First-principles data

* trigonal Ir3Pt2B3 [P3m1, trigonal]: DFT-r2SCAN ρ_calc 17.46 g/cm^3, crystal binding energy relative to isolated atoms 6.60 eV/atom, electronic DOS g(EF) 0.45 per eV per atom
* rhombohedral Ti2TaB6 [R-3m, rhombohedral]: DFT-r2SCAN V/N 8.7 Å3/atom
* orthorhombic Ca2(BH4)3Cl [C2221, orthorhombic]: DD-r2SCANH theoretical electronic band gap 8.56 eV
* rhombohedral Li4Fe3MoO8 [R-3m, rhombohedral]: r2SCAN+U volume magnetization μ0M 0.00 T, min(E_non-FM) − EFM -95 meV per magnetic atom